First-principles data

At the PBEsol on HSE06 geometries level, Ag on Zn's site next to a vacancy of O in wurtzite ZnO (P63mc) (charge 0, spin 1/2, about Cs symmetry) (remark: this charge is never the stable one) shows a total silver spin population of 0.15 electrons, a total oxygen spin population of 0.46 electrons and a total zinc spin population of 0.38 electrons.
According to r²SCAN on HSE06 geometries, Ag on Hf's site in HfZrO4 (Pc) (polar orthorhombic phase, Hf and Zr in alternate (001) planes, charge 0, spin 1/2, about C1 symmetry) has a total silver spin population of 0.07 electrons, a total hafnium spin population of -0.01 electrons, a total oxygen spin population of 0.96 electrons and a total zirconium spin population of -0.02 electrons.